DFT results

At the r2SCAN+rVV10//rev-vdW-DF2 level, the reaction MoO2Cl2(g) + 3/8 (CH3)2NNH2(g) → Mo(s) + 3/4 CO2(g) + 3/8 N2(g) + 2 HCl(g) + 1/2 H2O(g) (remark: this method missed its lab check, putting depositions too far uphill) shows an electronic reaction energy of 1.40 eV, a reaction free energy with each gas at 1 bar (200 °C) of -0.20 eV, a reaction free energy with each gas at 1 bar (300 °C) of -0.49 eV and a reaction free energy with each gas at 1 bar (400 °C) of -0.78 eV. According to optB88-vdW//rev-vdW-DF2, the reaction NbI5(g) + 13/4 Si3H8(g) → NbSi2(s) + 5/2 SiH2I2(g) + 21/4 SiH4(g) (remark: this method missed its lab check, putting depositions too far uphill) has an electronic reaction energy of -2.05 eV, a reaction free energy with each gas at 1 bar (200 °C) of -3.76 eV, a reaction free energy with each gas at 1 bar (300 °C) of -4.07 eV and a reaction free energy with each gas at 1 bar (400 °C) of -4.37 eV. According to RPBE//rev-vdW-DF2, the reaction RhF6(g) + B2H6(g) → Rh(s) + 2 BF3(g) + 3 H2(g) (remark: this method missed its lab check, putting depositions too far uphill) has an electronic reaction energy of -13.01 eV, a reaction free energy with each gas at 1 bar (200 °C) of -15.07 eV, a reaction free energy with each gas at 1 bar (300 °C) of -15.44 eV and a reaction free energy with each gas at 1 bar (400 °C) of -15.81 eV. At the RPBE//rev-vdW-DF2 level, the reaction TiF4(g) + 3 SiCl4(g) + 6 H2(g) → TiSi2(s) + SiF4(g) + 12 HCl(g) (remark: this method missed its lab check, putting depositions too far uphill) shows an electronic reaction energy of 7.74 eV, a reaction free energy with each gas at 1 bar (200 °C) of 5.52 eV, a reaction free energy with each gas at 1 bar (300 °C) of 5.05 eV and a reaction free energy with each gas at 1 bar (400 °C) of 4.58 eV. At the optB88-vdW//rev-vdW-DF2 level, the reaction Ir(CH2CHCHCH2)Cp(g) + 5/8 CH3OH(g) → Ir(s) + 9/4 CH2CHCHCH2(g) + 5/8 CO(g) (remark: this method missed its lab check, putting depositions too far uphill) shows an electronic reaction energy of 0.10 eV, a reaction free energy with each gas at 1 bar (200 °C) of -1.18 eV, a reaction free energy with each gas at 1 bar (300 °C) of -1.43 eV and a reaction free energy with each gas at 1 bar (400 °C) of -1.67 eV. According to RPBE//rev-vdW-DF2, the reaction Ru(CH2CHCHCH2)(PhEt)(g) + 24 O3(g) → Ru(s) + 12 CO2(g) + 8 H2(g) + 24 O2(g) (PhEt: ethylbenzene) (remark: this method missed its lab check, putting depositions too far uphill) has an electronic reaction energy of -82.58 eV, a reaction free energy with each gas at 1 bar (200 °C) of -95.85 eV, a reaction free energy with each gas at 1 bar (300 °C) of -98.41 eV and a reaction free energy with each gas at 1 bar (400 °C) of -100.95 eV. According to r2SCAN+rVV10//rev-vdW-DF2, the net deposition reaction MoCl5 (g) + 13⁄2 SiHCl3 (g) -> MoSi2 (s) + 9⁄2 SiCl4 (g) + 13⁄2 HCl (g) (remark: this method missed its lab check, putting depositions too far uphill) has an electronic reaction energy of 0.47 eV, a reaction free energy with each gas at 1 bar (200 °C) of -1.25 eV, a reaction free energy with each gas at 1 bar (300 °C) of -1.59 eV and a reaction free energy with each gas at 1 bar (400 °C) of -1.92 eV. According to RPBE//rev-vdW-DF2, the reaction Pt(acac)2(g) + SiH3CH3(g) → PtSi(s) + 2 CH3C(O)CHCCH2(g) + HCHO(g) + 2 H2(g) + H2O(g) (acac: acetylacetonate) (remark: this method missed its lab check, putting depositions too far uphill) has an electronic reaction energy of 2.51 eV, a reaction free energy with each gas at 1 bar (200 °C) of -0.98 eV, a reaction free energy with each gas at 1 bar (300 °C) of -1.61 eV and a reaction free energy with each gas at 1 bar (400 °C) of -2.24 eV.